Ba2Cu3ZnF14 in C2/c by r²SCAN → Ba 5p PDOS per atom integrated over occupied states 6.0, occupied Ba 5p band center relative to the valence band maximum -10.28 eV, Cu 3d PDOS per atom integrated over occupied states 8.8, occupied Cu 3d band center relative to the valence band maximum -3.72 eV, Zn 3d PDOS per atom integrated over occupied states 10, occupied Zn 3d band center relative to the valence band maximum -4.48 eV
K3AgNi2F9 in C2/m by r2SCAN+U → K 3p PDOS per atom integrated over occupied states 6.0, occupied K 3p band center relative to the valence band maximum -11.33 eV, Ag 4d PDOS per atom integrated over occupied states 9.4, occupied Ag 4d band center relative to the valence band maximum -2.44 eV, Ni 3d PDOS per atom integrated over occupied states 8.1, occupied Ni 3d band center relative to the valence band maximum -2.15 eV
Ag2Pb5Cl12 in C2/m by r2SCAN+rVV10 → Ag 4d PDOS per atom integrated over occupied states 9.9, occupied Ag 4d band center relative to the valence band maximum -1.87 eV, Pb 6s PDOS per atom integrated over occupied states 2.0, occupied Pb 6s band center relative to the valence band maximum -7.11 eV, Pb 6p PDOS per atom integrated over occupied states 1.2, Cl 3p PDOS per atom integrated over occupied states 5.5
Sc2Mo4Zn3C3 in C2/c by r²SCAN → C 2p PDOS per atom integrated over occupied states 3.2, centroid of the occupied C 2p PDOS (EF = 0) -4.79 eV
CaGaN in P4/nmm by r²SCAN → Ga 4s PDOS per atom integrated over occupied states 1.1, centroid of the occupied Ga 4s PDOS (EF = 0) -6.18 eV, Ga 4p PDOS per atom integrated over occupied states 1.7, centroid of the occupied Ga 4p PDOS (EF = 0) -3.40 eV, N 2p PDOS per atom integrated over occupied states 4.6, centroid of the occupied N 2p PDOS (EF = 0) -2.28 eV
PtSe2F in P-1 by r2SCAN+rVV10 → Pt 5d PDOS per atom integrated over occupied states 8.5, occupied Pt 5d band center relative to the valence band maximum -3.47 eV, Se 4p PDOS per atom integrated over occupied states 3.9, occupied Se 4p band center relative to the valence band maximum -3.39 eV, F 2p PDOS per atom integrated over occupied states 5.4, occupied F 2p band center relative to the valence band maximum -5.07 eV
SrSn(AsO4)2 in C2/m by r²SCAN → As 4p PDOS per atom integrated over occupied states 1.2, occupied As 4p band center relative to the valence band maximum -4.51 eV, O 2p PDOS per atom integrated over occupied states 5.0, occupied O 2p band center relative to the valence band maximum -2.28 eV
LaNiIn in C2/m by r²SCAN → In 5s PDOS per atom integrated over occupied states 1.1, centroid of the occupied In 5s PDOS (EF = 0) -5.98 eV, In 5p PDOS per atom integrated over occupied states 2.2, centroid of the occupied In 5p PDOS (EF = 0) -2.22 eV